| formula | symmetry | theory | average distance from the Sn site to its first coordination shell [Å] |
|---|---|---|---|
| Sn<sub>2</sub>Te | C2/m, No. 12 | PBEsol | 3.585 |